DFT results

| crystal | space group | functional | density [g/cm^3] | decomposition energy ΔEd (compound minus competing phases) [meV per atom] | cohesion energy [eV per atom] |
|---|---|---|---|---|---|
| InCrS₃ | R3c, #161 | r2SCAN meta-GGA | 4.49 | 57 | 3.80 |